First-principles data

Compound & Symmetry & Case & Theory & Remark & Result \\
\hline
gaseous (CH3)3SiCH2Si(CH2)(CH3)2 & - & - & ωB97M-V//ωB97X-D3(BJ) & not checked against measurements & EA (adiabatic) 1.08 eV \\
adlayer of Cp on Si-terminated C54-TiSi2(111) & - & 1.82 nm² cell & rev-vdW-DF2 & - & work function of the adsorbate-covered surface at 5.0 per nm² 4.25 eV; q$_{Bader}$ per adsorbate (average, 5.0 nm⁻²) -0.62 e \\
hexagonal AlN (aluminum nitride) & #186 & wurtzite structure, in shear on (10-11) along [-12-10], other stresses relaxed & DFT-r2SCAN & - & true stress in shear at 21% strain 22.0 GPa; true stress in shear at 24.5% strain 23.2 GPa; true stress in shear at 26.2% strain 23.2 GPa; true stress in shear at 28% strain 21.9 GPa \\
gas-phase reaction HF + cyclo[OSiH2OSiH2OSiH2OSiH2] → HOSiH2OSiH2OSiH2OSiH2F & - & second reactant: a molecular model of a siloxane ring of four Si; surface modeled: silica & ωB97X-D3(BJ) & - & Si Hirshfeld charge (reaction site, product) 0.51 e \\
transition state in the aqueous cleavage of the Si-H bond of Si(SiH3)3-H (a cluster model of silicon) by HF with H3O⁺ & - & 3 further explicit waters, etchant at 1 mol/L, its parts already together, direct path with no adduct; at this point: Si-F forms, Si-H breaks and 3 H transfers & B3LYP-D4/C-PCM & - & interatomic distance r(Si-H) for the bond to the departing group 1.744 Å; imaginary-mode frequency ν$_{i}$ (magnitude) 1001 cm⁻¹; silicon–fluorine separation along the forming bond 1.840 Å; ∠(forming bond, bond to LG) 180 deg \\
cubic Li$_{2}$PtSb (lithium platinum antimonide) & #216 & - & PBEsol + Boltzmann transport with electron-phonon scattering & the same calculation in r2SCAN missed its lab check on Hall coefficients for a constant mean free path & ordinary Hall effect (OHE) coefficient at 295 K (weak field, negative for electrons) 2.31 ×10⁻¹⁰ m³/C; phonon-limited Hall mobility μ$_{H}$ at 295 K 14 cm2/V·s \\
pair of neutral Al and Cl atoms in vacuum & - & lowest electronic state found, classical scattering by the repulsive part of the potential, Cl striking Al at rest, by laboratory energy & scalar-relativistic r2SCAN & not checked against measurements & nuclear contribution to the stopping cross section at 231 eV 344 eV Å²; nuclear contribution to the stopping cross section at 694 eV 538 eV Å²; nuclear contribution to the stopping cross section at 2314 eV 814 eV Å²; nuclear contribution to the stopping cross section at 6942 eV 998 eV Å² \\
reaction H2* + Cl* → HCl* + H* on Ir(111) precovered with 5.8 I per nm² & - & 1.03 nm² cell & rev-vdW-DF2 & - & d(H–H) at the saddle point for the bond being cleaved 1.25 Å; H···Cl distance in the TS geometry (bond making) 1.43 Å; ν$_{imag}$ of the transition state (magnitude, slab frozen) 133 cm⁻¹; transition-state net Bader charge of the adsorbate -0.19 e; zero-point vibrational energy correction to the forward reaction barrier 0.01 eV \\
amorphous indium gallium zinc oxide with an atomic ratio of In:Ga:Zn = 3:2:1 & - & O atom (bonded to 2 In and 1 Ga at 1.81 to 2.28 Å), defect-free, quenched sample 2 & DFT-r2SCAN & such values missed their lab check; a learned potential made the glass & ¹⁷O C_Q 5.06 MHz; asymmetry parameter η of the electric field gradient tensor 0.68 \\
CH$_{3}$-functionalized a-SiO$_{2}$ with 4.1 Si-CH$_{3}$ sites per nm² & - & C atom (in a molecule with no bond to the surface; bonded to 2 H, C and Si) of intact adsorbed Si(nPr)(OMe)3, coverage 0.69 per nm² & r2SCAN ΔSCF on r2SCAN+rVV10 geometries & its lab check passed, but had no case like this; one small patch, and a learned potential made the glass & E$_{B}$(C 1s) (adsorbate-free surface E$_{vac}$ = 0, calibrated to one experimental line) 289.04 eV \\
monoclinic (P21/c) HfO2 with Yb on 18.8% of the cation sites and compensating vacancies on 4.69% of the O sites & - & stress-free, one quasi-random Hf26Yb6O61 cell & DFT (LDA) & not checked against measurements & direction-averaged optical permittivity 4.77 \\
amorphous In-Zn-O with In:Zn = 1:1 & - & Zn atom (neighbours O at 1.96, 1.97, 1.97 and 1.98 Å; nearest metal In at 2.94 Å; 2.2 Å from the defect) at an O vacancy (charge +2; the missing O was bonded to 2 In and 1 Zn; nearest metals In at 2.1 Å, Zn at 2.2 Å, In at 2.3 Å, Zn at 2.9 Å and In at 2.9 Å) & HSE06 on r2SCAN geometries & such values missed their lab check; a learned potential made the glass & nuclear quadrupole coupling constant C_Q of ⁶⁷Zn -10.5 MHz; asymmetry parameter η of the electric field gradient tensor 0.81 \\
gaseous H2SO4 & - & name: sulfuric acid & PBE0-D3(BJ)//ωB97X-D3(BJ) & - & vertical ionization energy 12.13 eV; first adiabatic ionization energy 11.17 eV \\
Σ9 (221)[1-10] symmetric tilt grain boundary in rock-salt TiN & - & - & LAK + Landauer transport & the same calculation in r2SCAN missed its lab check on pure metals' clean boundaries & specific resistance (resistance × area) 1.30 fΩ m²; R̄ 63.0 %; area-normalized Landauer conductance 0.4825 ×10¹⁵ S/m² \\
SiO$_{2}$ on Si$_{0.75}$Ge$_{0.25}$(001) coherently strained to Si & - & Si dangling bond (backed by two Si and one Ge, a centre of the Pb family) near the interface, 0.9 Å into the Si0.75Ge0.25 from interface 1, total charge 0, reaction: Si-H + H2O → Si-OH + H2 & RPBE & one path at one site in one model; an end point may not be fully relaxed; the reactants have a lower arrangement; not checked against measurements & forward barrier height 1.26 eV; reaction energy, ΔE -0.47 eV \\
gaseous Ru(CO)(PH3) & - & name: carbonyl(phosphine)ruthenium & PBE0-D3(BJ)//ωB97X-D3(BJ) & not checked against measurements & VDE of the anion 1.12 eV \\